Computed values

monoclinic Hf4BN2 in C2/m by r²SCAN → bulk modulus 191 GPa
orthorhombic Ba2InGaO5 in Imma by r²SCAN → bulk modulus 111 GPa